{"formula": "Ru at the bcc Mo Σ9 (114)[1-10] symmetric tilt GB", "case": "Γ = 1/0.84 atoms/nm²", "xc": "PBEsol", "remark": "the same calculation in r2SCAN missed its lab check", "E_seg at the most favorable segregation site, relative to a substitutional site in bulk Mo (negative if bound) [eV]": -1.11}